Compound & Space group & System & Method & Remark & Result \\
\hline
Si$_2$Ti & No. 70 & isolated 0.5 nm thick (111) slab, cell axes a, b, c in order of increasing length, atomic layers: 8, termination: Si on both faces, unrelaxed outermost Si–Si interlayer spacing: 0.28 Å, temperature: 300 K, transport direction: [10-1] & RPBE on rescaled r2SCAN geometries & not checked against measurements; partly reconstructed from the ideal cut & ballistic conductance per width (Fermi level shifted by -0.2 eV) 3.34 G₀/nm; ballistic conductance per width (Fermi level shifted by -0.1 eV) 3.10 G₀/nm; ballistic conductance per width (Fermi level shifted by +0.1 eV) 2.96 G₀/nm; ballistic conductance per width (Fermi level shifted by +0.2 eV) 2.74 G₀/nm \\
a single Cu adatom at a close-packed step, with W in every second site of its edge, of Cu(100) & - & - & transition-state theory on r2SCAN+rVV10 with PBEsol's prefactor & this method missed its lab check on barriers; the added element's arrangement is assumed; the prefactor is assumed, and may be tenfold off & rate per path of descending the step by exchange (25 °C) 3e+09 s⁻¹; rate per path of descending the step by exchange (100 °C) 1.3e+10 s⁻¹; rate per path of descending the step by exchange (250 °C) 6.5e+10 s⁻¹; rate per path of descending the step by exchange (400 °C) 1.6e+11 s⁻¹ \\
gaseous Rh(CNMe)⁺ & - & triplet, cation of: (methyl isocyanide)rhodium & B2GP-PLYP-D3(BJ)//ωB97X-D3(BJ) & the singlet is spin-contaminated, so the true gap is probably about twice this & electronic energy of the singlet relative to the triplet 0.30 eV \\
zinc-blende SiGe & F-43m & P on Ge's site next to a vacancy of Si, an ordered alloy, charge -1, spin 1, about C3v symmetry, nucleus: Ge with 3 Si at 2.41 to 2.43 Å, with the most spin, mean of 3 alike & PBEsol on HSE06 geometries & the ground state is unsure; the isotropic part lacks core polarization & isotropic ⁷³Ge hyperfine coupling a -89.1 MHz; axial ⁷³Ge hyperfine coupling b (A∥ = a + 2b) -4.57 MHz \\
Tl & No. 194 & relaxed using the r2SCAN functional & PBEsol & - & mean Fermi velocity 12.7 ×10⁵ m/s \\
NH3 adsorbed on AlN(0001), with three F for every four top Al atoms & - & coverage 1.00 per nm², intact & RPBE-D3//r2SCAN+rVV10 & not checked against measurements; the slab has an unscreened polarization field; a bond of the surface opens & adsorption energy (negative if bound) -2.62 eV \\
gaseous PtOF2 & - & name: difluorooxoplatinum & B2GP-PLYP-D3(BJ)//ωB97X-D3(BJ) & the singlet is spin-contaminated, so the true gap is probably about twice this & electronic energy of the singlet relative to the triplet 0.24 eV \\
isolated neutral Ti–Rb diatomic system & - & unrestricted formalism, lowest electronic state obtained & scalar-relativistic r2SCAN & - & expectation value of S² (1.2 Å apart) 3.76; expectation value of S² (1.3 Å apart) 3.76; expectation value of S² (1.4 Å apart) 3.76; expectation value of S² (1.5 Å apart) 3.76; expectation value of S² (1.6 Å apart) 3.77; expectation value of S² (1.8 Å apart) 3.78 \\